Simulation summary

formula & case & method & remark & initial-state chemical shift of the O 1s binding energy from its mean in the defect-free film [eV] & O 1s BE shift (initial state only, same atom, defective minus pristine) [eV] \\
\hline
amorphous InGaZnO$_4$ with a low mass density of 5.24 g cm⁻³ & O atom (bonded to 2 Ga and 1 Zn; 3.61 Å from the defect) at an O vacancy (charge +2; the missing O was bonded to 1 In, 2 Ga and 1 Zn; nearest metals Ga at 1.9 Å, Ga at 2.0 Å, Zn at 2.1 Å, In at 2.5 Å and Zn at 3.7 Å) & r2SCAN meta-GGA & not checked against measurements; a learned potential made the glass; includes a lasting rearrangement of the glass; without the cell's charged background, about 0.2 eV higher per unit of positive charge; with the core hole its sign may differ & -0.30 & -0.22 \\